Calculated properties

According to r2SCAN, tetragonal BaCu4SbAs2 (P4/mmm) has an electrons per atom (filled shells, Sb 5p) of 3.9, a band centre from the Fermi level (filled shells, Sb 5p) of -3.68 eV, an electrons per atom (filled shells, As 4s) of 1.7, a band centre from the Fermi level (filled shells, As 4s) of -11.02 eV, an electrons per atom (filled shells, As 4p) of 4.4 and a band centre from the Fermi level (filled shells, As 4p) of -2.95 eV.

According to r2SCAN, cubic YTi2Al20 (Fd-3m) has a reflectance (450 nm) of 68 %, a reflectance (550 nm) of 71 %, a reflectance (633 nm) of 72 % and a reflectance (650 nm) of 72 %.

At the r2SCAN+U level, CsLiPuBr5 (C2/c) shows a band centre from the valence band top (filled shells, Br 4p) of -1.94 eV.

At the r2SCAN level, cubic MgSc2S4 (Fd-3m) shows a field gradient Vzz (Mg) of 0.00 ×10²¹ V/m², a field gradient Vzz (Sc) of 0.03 ×10²¹ V/m², a field gradient's asymmetry (Sc) of 0.00, a quadrupole coupling size (Sc) of 0.158 MHz, a highest NQR line (Sc) of 0.034 MHz and a field gradient Vzz (S) of 1.68 ×10²¹ V/m².

According to r2SCAN+rVV10, monoclinic NiCrSe4 (P2/m) has a resistivity times mean free path along worst axis of 44.6 ×10⁻¹⁶ Ω m².

At the r2SCAN level, orthorhombic Sc2GaB2 (Cmmm) shows a unscreened plasma energy of free electrons of 4.07 eV, a least unscreened plasma energy over polarisations of 3.34 eV, a lowest plasmon of 17.83 eV, a sunlight absorbed by an opaque piece of 49 %, a daylight through a 10 nm film of 31 % and a width of hyperbolic range of 0.00 eV.

According to r2SCAN, Gd2Mo2C3 (C2/m) has a unscreened plasma energy of free electrons of 2.59 eV, a least unscreened plasma energy over polarisations of 1.69 eV, a lowest plasmon of 16.99 eV, a sunlight absorbed by an opaque piece of 49 %, a daylight through a 10 nm film of 33 % and a width of hyperbolic range of 0.00 eV.

At the r2SCAN level, orthorhombic Sr6MgZn5 (Cmmm) shows a mean Bader basin volume (Sr) of 22.7 Å³, a mean Bader basin volume (Mg) of 35.8 Å³ and a mean Bader basin volume (Zn) of 38.6 Å³.

According to r2SCAN, tetragonal La2Pt4AgP3 (P-4m2) has a resistivity times mean free path along worst axis of 33.1 ×10⁻¹⁶ Ω m².

According to r2SCAN, monoclinic La4IrGe (P2_1/m) has a plasma frequency of 1.92 eV, a rms Fermi velocity of 2.29 ×10⁵ m/s, a resistivity times mean free path of 33.0 ×10⁻¹⁶ Ω m², a lowest plasma frequency of 1.81 eV, a highest plasma frequency of 2.00 eV and a resistivity times mean free path along best axis of 31.5 ×10⁻¹⁶ Ω m².

According to r2SCAN+U shifted to the HSE06 gap, rhombohedral Mg2Mn3O8 (R-3m) has a refractive index at long wavelengths of 2.27, an electronic permittivity of 5.13, a refractive index at 589 nm of 2.38, a birefringence at long wavelengths of 0.142, a birefringence at 589 nm of 0.158 and a Abbe number of 15.

At the r2SCAN level, orthorhombic Ti2NiPd (Pmm2) shows a quadrupole coupling size (Pd) of 19.6 MHz and a highest NQR line (Pd) of 5.66 MHz.

According to r2SCAN, SrFeZnGa2 (P4/mmm) has a resistivity times mean free path along worst axis of 158 ×10⁻¹⁶ Ω m².

According to r2SCAN, GdWB4 (Pbam) has a volume of 11 Å³ per atom.

At the r2SCAN level, tetragonal Ca2Cu4GeSb3 (P-4m2) shows a formation energy of -0.4 eV per atom.

At the r2SCAN+rVV10 level, tetragonal Rb3Mg2Cl7 (I4/mmm) shows a volume of 27 Å³ per atom.

At the r2SCAN level, tetragonal SrMgGa3 (I-4m2) shows a quadrupole coupling size (Mg) of 6.77 MHz and a highest NQR line (Mg) of 2.03 MHz.

At the r2SCAN level, tetragonal Sr2Pb2GdCu3O8 (P4/mmm) shows a Curie Weiss temperature of -14 K and a magnon bandwidth of 456 meV.

At the r2SCAN level, orthorhombic Pd3Cu2As (Cmmm) shows a resistivity times mean free path along worst axis of 17.9 ×10⁻¹⁶ Ω m².

At the r2SCAN level, SrCaTiO4 (I4mm) shows a density of 4.37 g/cm³.

At the r2SCAN+U level, LaCu3Mn4O12 (Im-3) shows a reflectance (450 nm) of 29 %, a reflectance (550 nm) of 22 %, a reflectance (633 nm) of 20 % and a reflectance (650 nm) of 20 %.

At the r2SCAN+rVV10 level, orthorhombic CsYMnS3 (Cmcm) shows a nearest neighbours (Mn–S) of 2.35 Å, a nearest neighbours (Y–S) of 2.75 Å and a nearest neighbours (Cs–S) of 3.51 Å.

According to r2SCAN, orthorhombic Au2PbBi (Amm2) has a calculated band gap with spin-orbit coupling of 0.00 eV.

At the r2SCAN+U shifted to the HSE06 gap level, monoclinic LiCrSi2O6 (C2/c) shows an onset of direct absorption at 1 per μm of 5.39 eV, a calculated onset above band gap of 0.08 eV, an onset of direct absorption at 10 per μm of 6.45 eV, a direct absorption at 589 nm of 0.00 per μm and an efficiency of an ideal solar cell 0.5 μm thick by direct absorption of 0.0 %.